Crystal	Space group	System	Functional	Remark	Result
monoclinic HfO₂	-	titanium–fluorine defect pair (Ti_Hf–Fᵢ), most favourable atomic arrangement for each defect charge	r2SCAN	the pair may not be bound; the supercell may bias an open shell's anisotropy; not checked against measurements	lowest principal value of the elastic dipole (positive if it expands the crystal) (charge -3, Fermi level at the valence band top) 1.5 eV; middle principal value of the elastic dipole (positive if it expands the crystal) (charge -3, Fermi level at the valence band top) 8.8 eV; highest principal value of the elastic dipole (positive if it expands the crystal) (charge -3, Fermi level at the valence band top) 13.9 eV
3C-SiC	F4̄3m	nitrogen interstitial (Nᵢ), most favourable atomic arrangement for each defect charge	r2SCAN	not checked against measurements	lowest principal value of the elastic dipole (positive if it expands the crystal) (charge 0) 8.7 eV; middle principal value of the elastic dipole (positive if it expands the crystal) (charge 0) 12.1 eV; highest principal value of the elastic dipole (positive if it expands the crystal) (charge 0) 28.2 eV